Within RPBE, F2 adsorbed on bare Cu(111) (coverage 1.14 per nm², reacted: split into 2 × F (on Cu), 1 F-F bond opened) is found to have a length of the shortest adsorbate-to-surface F-Cu bond of 2.05 angstrom.